Calculated properties

[BEEF-vdW] tetragonal Mg3Cd3S4Se2 (P4mm, tetragonal): electron effective mass = 0.28 electron masses
[r2SCAN] orthorhombic ordered Mg0.2Cd0.8S (Imm2, orthorhombic): electron effective mass = 0.19 electron masses
[r2SCAN] orthorhombic Al3GaPAsSb2 (Amm2, orthorhombic): electron effective mass = 0.13 electron masses
[r2SCAN] Mg3Zn2Se5 (R-3m): electron effective mass = 0.25 electron masses
[r2SCAN] tetragonal Cs2Na2Mg4As3P (I4mm, tetragonal): electron effective mass = 0.19 electron masses
[PBEsol] trigonal PbTiTeO6 (P312, trigonal): electron effective mass = 0.64 electron masses
[HSE06] CsNaY2Se4 (P-6m2): electron effective mass = 0.49 electron masses
[r2SCAN] rhombohedral CsOsF6 (R-3m, rhombohedral) (remark: doubtful): electron effective mass = 5.70 electron masses
[vdW-DF3-opt2] orthorhombic SnZn3SSe3 (Pmm2, orthorhombic) (remark: doubtful: the gap is so narrow that the bands may be inverted): electron effective mass = 0.28 electron masses
[HISS+SOC] tetragonal AgIn3Sb2Te2 (P-4m2, tetragonal): electron effective mass = 0.05 electron masses
[GLLB-SC] tetragonal PbSiS4 (I-4, tetragonal): electron effective mass = 0.82 electron masses
[r2SCAN] rhombohedral HgInPSe (R3m, rhombohedral) (remark: doubtful: the gap is so narrow that the bands may be inverted): electron effective mass = 0.03 electron masses